First-principles data

HSE06 hybrid DFT predicts that Mg$_{3}$CuO$_{4}$ (Pm$\bar{3}$m, #221) has a computed direct band gap of 1.57 eV.

HSE06 hybrid DFT gives Ga$_{2}$Ba$_{4}$Te$_{2}$S$_{5}$ (P4/mbm, #127) a computed bandgap energy of 2.92 eV.

r2SCAN+rVV10 shifted to the HSE06 gap gives C$_{13}$H$_{22}$O$_{2}$ (P2$_{1}$, #4) a RI (long-wavelength limit) of 1.62, an ε$_{∞}$ of 2.62, a n at 589 nm of 1.63, a birefringence in the long-wavelength limit of 0.058, a Δn(589 nm) of 0.064 and an Abbe number of 58.

r2SCAN + spin-orbit coupling predicts that 2H-WS2 (P63/mmc) has a VB spin splitting of 0.00 meV, a valence-band spin-splitting constant of 0.00 eV Å, a conduction band spin-splitting energy of 0.00 meV and a SOC-induced spin-splitting parameter α (conduction band) of 0.00 eV Å.